H-covered Si(110), reaction GeH3SiH3(g) + H* → SiH3* + GeH4(g) (exchange with a surface group; the molecule's Si atom gives one of its own H atoms to the leaving group, and takes the surface's) at a surface Si atom, 1.25 nm² cell by transition-state theory on HSE06-D3(BJ)//r2SCAN+rVV10 (remark: not checked against measurements) -> base-10 logarithm of the forward reaction rate (s⁻¹ per vacant site) for the gaseous reactant at 1 Torr and 400 °C -9.8, base-10 logarithm of the forward reaction rate (s⁻¹ per vacant site) for the gaseous reactant at 1 Torr and 600 °C -6.8, base-10 logarithm of the forward reaction rate (s⁻¹ per vacant site) for the gaseous reactant at 1 Torr and 800 °C -5.0, base-10 logarithm of the forward reaction rate (s⁻¹ per vacant site) for the gaseous reactant at 1 Torr and 1000 °C -3.6, log_10 k(400 °C) for barrier crossing by the adsorbed reactant (k in s⁻¹) -1.9, log_10 k(600 °C) for barrier crossing by the adsorbed reactant (k in s⁻¹) 1.4
OH-covered SiO2 (0001) surface (α-quartz model) with 9.7 silanediol-type hydroxyls per nm², counted as OH, etch step (*O)2Si(OH)2 + FNO(g) → (*O)2SiF(OH) + OH(NO)(g) (FNO replacing OH), simulation cell with a 1.44 nm² cross-section parallel to the surface by transition-state theory on ωB97M-V//r2SCAN+rVV10 (remark: r2SCAN+rVV10 missed its lab check on barriers; a lower path may exist) -> log10 of the rate per vacant site in s⁻¹ for barrier crossing from the gas phase, 1 Torr and 25 °C -8.1, log10 of the rate per vacant site in s⁻¹ for barrier crossing from the gas phase, 1 Torr and 250 °C -4.4, log10 of the rate per vacant site in s⁻¹ for barrier crossing from the gas phase, 1 Torr and 600 °C -2.3, base-10 logarithm of the forward rate constant in s⁻¹ at 25 °C, with the adsorbed state as the initial state -1.8, base-10 logarithm of the forward rate constant in s⁻¹ at 250 °C, with the adsorbed state as the initial state 3.5, base-10 logarithm of the forward rate constant in s⁻¹ at 600 °C, with the adsorbed state as the initial state 6.2